optB88-vdW//r²SCAN+rVV10 predicts that the reaction MeSO3H → O3SMe* + H* (by O-H scission; MeSO3H = methanesulfonic acid) on bare (0001) face of ruthenium (surface cell area 1.01 nm²) (remark: r2SCAN+rVV10 missed its lab check on barriers; a lower, reacted state exists) has a transition-state energy relative to the adsorbed state of 0.10 eV. rev-vdW-DF2//r²SCAN+rVV10 gives the reaction HfCp(NMe2)3 → Hf(C5H5)(NMe2)2* + NMe2* (HfCp(NMe2)3 = (cyclopentadienyl)tris(dimethylamido)hafnium) on bare noncrystalline HfO2 (surface cell area 1.19 nm²) (remark: r2SCAN+rVV10 missed its lab check on barriers; crowded by its periodic images; one patch of a glass that a learned potential made) a transition-state energy relative to the adsorbed state of 0.26 eV. rev-vdW-DF2//r²SCAN+rVV10 predicts that the reaction Hf(MeCp)2Me(OMe) → Hf(MeCp)2(OMe)* + Me* (with one of the surface's OH pulled off it and onto the Hf in the product's settled form, so that the unit has no bond to the surface; Hf(MeCp)2Me(OMe) = methoxo(methyl)bis(methylcyclopentadienyl)hafnium) on a-InGaZnO4 with an OH site density of 6.9 sites/nm² (surface cell area 1.16 nm²) (remark: r2SCAN+rVV10 missed its lab check on barriers; one patch of a glass that a learned potential made; the slab has a lower form) has a transition-state energy relative to the adsorbed state of 0.66 eV and a transition-state energy relative to the separated reactants of -0.70 eV. HSE06-D3(BJ)//r²SCAN+rVV10 gives the reaction Si-H* + Hf(MeCp)2Me(OMe) → Si-OMe* + HfH(MeCp)2Me (Hf(MeCp)2Me(OMe) = methoxo(methyl)bis(methylcyclopentadienyl)hafnium) on α-cristobalite SiO2(101) with 4.9 Si-H per nm² (1.63 nm² cell) (remark: r2SCAN+rVV10 missed its lab check on barriers; a lower path may exist) a transition-state energy relative to the adsorbed state of 1.12 eV and a transition-state energy relative to the separated reactants of 0.34 eV.